Compound & Symmetry & Functional & Result \\
\hline
PtHI & Ama2 & r2SCAN+rVV10 & DOS effective mass md* of the conduction band 3.1 mₑ; effective density of states at the conduction band edge at 300 K 1.4e+20 cm⁻³; spacing of the two lowest CBs 0.19 eV; mh* 0.78 mₑ; DOS effective mass m*_DOS (holes) 1.5 mₑ; hole effective density of states (Nv) at 300 K 4.8e+19 cm⁻³ \\
FeCoGaGe & F-43m & r²SCAN & magnetic moment 0.00 Bohr magnetons per atom \\